Simulation summary

crystal, symmetry, system, method, remark, result
reaction RuCp2* → Ru(cyclo[CCHCHCHCH])(Cp)* + H* on Ru(10-15) precovered with 11.8 H per nm², -, surface cell area 1.69 nm², r²SCAN+rVV10//rev-vdW-DF2, "the same calculation in rev-vdW-DF2 missed its lab check on clean surfaces' barriers; an adsorbate's ring lies on the surface, and has nearly left its metal", activation energy from the adsorbed reactant 0.49 eV
"Ge(100)-(2×1), with one Br on each dimer atom", -, "etch step (*Ge)GeBr3 + HCl(g) → *GeH + GeBr3Cl(g) (HCl breaking the last Ge-Ge back bond; once the site has reacted with 2 Br2), 1.28 nm² cell", r²SCAN+rVV10, not checked against measurements; includes the strain of a crowded layer; may include the relief of strain in an etched pit; other bonds change too, E(separated products) − E(separated reactants) -2.17 eV; relative energy of the adsorbed product state (separated reactants = 0) -2.46 eV; desorption energy of the gas-phase product 0.30 eV
HfO2/SiO2/Si0.75Ge0.25(001) (channel strained to Si), -, Si atom (bonded to 3 Si at 2.35 to 2.37 Å and 1 Ge at 2.39 Å; 3.9 Å from the defect's centre; 7.3 Å into the Si0.75Ge0.25 from the Si0.75Ge0.25/SiO2 interface at the channel's upper face) at a Si vacancy (charge 0; spin moment 2 μB; 7.3 Å into the Si0.75Ge0.25 from the Si0.75Ge0.25/SiO2 interface at the channel's upper face) in a stack, HSE06 ΔSCF, atoms' shifts narrowly missed their lab check; one small model of the interface; the alloy is an ordered stand-in; the mean of any spin-split line; the frozen core made Si's shifts 12% too large in test molecules, Si 2p CLS vs. the mean BE in the defect-free Si0.75Ge0.25 interior -0.11 eV
Si2N2O, Cmc21, "boron–oxygen defect pair (B_Si–O_N), lowest-energy structure taken separately for each charge", DD-r²SCAN, the supercell may bias an open shell's anisotropy; not checked against measurements, "rate of change of the formation energy with equibiaxial tensile strain in (001), charge +1, Fermi level at the top of the valence band 113 meV/%; formation energy change per unit tensile strain under [100] uniaxial stress, q = +1, EF at the valence band maximum 67 meV/%"
single interstitial Ir atom in a-Al2SiO5, -, "q = 0, mean over supercells", r2SCAN, a learned potential made the glass, atoms-in-molecules charge of Ir in the pre-migration state -0.29 e; net spin moment at the initial site of the migration path 1 Bohr magnetons; distance between Ir and the closest neighboring atom in the initial configuration for migration 2.01 Å; strain energy of the glass in the initial state of migration 2.69 eV
IrO2, P42/mnm, "Ti migration by the vacancy mechanism, on Ir's site, paired with a vacancy of Ir, rich limits set by the pure elements or spontaneous vacancies, ignoring other compounds", optB86b-vdW on r²SCAN geometries, the same calculation in r2SCAN missed its lab check; a lower path may be missing; diffusion in real samples may be far faster, "Ea for diffusion, equilibrium cv, Ir-rich 7.53 eV; Ea for diffusion, equilibrium cv, O-rich 4.69 eV"
shorted capacitor of wurtzite Al0.67Sc0.33N (0001) on Pt(111) and under Nb-ended NbN(111), -, "8 cation planes thick, ordered alloy with zigzag chains of the rarer cation, fcc Pt and rock-salt NbN strained to fit the film, abrupt single-domain model", RPBE on r²SCAN+rVV10 geometries, not checked against measurements; the top electrode is strained by up to 5.0%, [E(P↑) − E(P↓)]/A 2.64 J/m^2
a-InGaZnO (In:Ga:Zn = 1:3:2), -, "Ga atom (bonded to 4 O; 2.82 Å from the defect) at interstitial H (charge -1; as a hydroxyl; nearest metals Ga at 2.3 Å, Zn at 2.4 Å, Zn at 2.7 Å, In at 2.8 Å and Ga at 2.8 Å)", LAK on r²SCAN geometries, "such values missed their lab check; a learned potential made the glass; metals trap two of the electrons, and in HSE06 such forms are almost never as stable as charge +1; includes a lasting rearrangement of the glass", ⁷¹Ga quadrupole coupling C_Q (eQV_zz/h) -10.0 MHz
an adlayer of MoO2 on Mo(321), -, 1.11 nm² cell, RPBE//rev-vdW-DF2, not checked against measurements, "E_ads per adsorbate at 0.9 nm⁻² (average, negative = bound) -6.19 eV; E_ads per adsorbate at 2.7 nm⁻² (average, negative = bound) -6.36 eV; E_ads per adsorbate at 3.6 nm⁻² (average, negative = bound) -6.22 eV; E_ads per adsorbate at 4.5 nm⁻² (average, negative = bound) -6.02 eV; E_ads per adsorbate at 5.4 nm⁻² (average, negative = bound) -5.85 eV; E_ads per adsorbate at 8.1 nm⁻² (average, negative = bound) -5.09 eV"
α-Al2O3, R-3c, "Os on Al's site, charge -2, spin 1/2, about C1 symmetry, nucleus: Al with 6 O at 1.74 to 2.05 Å, 3.53 Å from the atom with the most spin", r²SCAN on HSE06 geometries, this charge is never the stable one, quadrupole coupling constant CQ(²⁷Al) -10.1 MHz; Voronoi atomic spin population ρ 0.002 electrons
monoclinic ZrO2, -, "lanthanum–lanthanum defect pair (La_Zr–La_Zr), charge -1, spin 1/2, about C1 symmetry, nucleus: La with 7 O at 2.21 to 2.54 Å, part of the defect, 2.54 Å from the atom with the most spin", HSE06, this charge is never the stable one; the isotropic part lacks core polarization, ¹³⁹La Fermi contact hyperfine coupling 20.9 MHz; anisotropic HF constant b of ¹³⁹La (defined by A∥ = a + 2b) 13.9 MHz
a-Na2Si2O5, -, "reaction Si-O + HF → Si-F + H-O of one molecule with one Si-O bond, at one 1.57 Å bond picked for a low transition state, with the attacked Si bonded to 4 O, and the leaving O to 1 Si and 3 Na at angles of 94°, 99° and 127° to the bond, in the product", r²SCAN+rVV10, a learned potential made the glass; other bonds change too; the attacked bond doesn't fully break, Bader charge on the attacked Si atom 3.26 e; leaving O Bader charge -1.50 e; q_Bader(F of the molecule) -0.89 e; transferred-H Bader charge 0.65 e
Hf0.5Zr0.5O2/SiO2 on Si(001), -, Si atom (bonded to 1 H at 1.59 Å and 3 Si at 2.33 to 2.34 Å; bonded to the added H; 7.0 Å into the Si from the Si/SiO2 interface at the channel's upper face) at interstitial H (charge +1; 7.8 Å into the Si from the Si/SiO2 interface at the channel's lower face) in a stack, HSE06 ΔSCF, atoms' shifts narrowly missed their lab check; one small model of the interface; the frozen core made Si's shifts 12% too large in test molecules, Si 2p BE shift vs. the same atom without the defect 1.05 eV
ZrF2 adsorbed on Si-terminated ZrSi2(021) (axes c < a < b), -, -, r²SCAN+rVV10//rev-vdW-DF2, the same calculation in rev-vdW-DF2 missed its lab check, "E_f [reference phases: Zr(s), HF(g), H2(g)] -4.85 eV"
single interstitial Co atom in a-Hf2Si2O5N2, -, "charge state +1, EF at midgap, averaged over the lowest-energy site of each cell", DD-PBE0 on r²SCAN geometries, not checked against measurements; a learned potential made the glass, E_sol (ref. free Co atom) -2.58 eV
amorphous In-Ga-Zn oxide (In:Ga:Zn = 3:1:1), -, "In atom (bonded to 5 O; to 6 O without the defect; 2.63 Å from the defect) at an O vacancy holding one H (charge -1; as H on metal; the missing O was bonded to 4 In; nearest metals In at 2.1 Å, In at 2.1 Å, In at 2.5 Å, In at 2.6 Å and In at 2.8 Å)", r2SCAN, "not checked against measurements; a learned potential made the glass; it may ionize in a larger cell; metals trap two of the electrons, and in HSE06 such forms are almost never as stable as charge +1; without the cell's charged background, about 0.2 eV higher per unit of positive charge; with the core hole its sign may differ", "In 1s binding energy shift in the initial-state approximation, relative to the In mean in the pristine film 0.15 eV; In 1s BE shift (initial state only, same atom, defective minus pristine) 0.00 eV"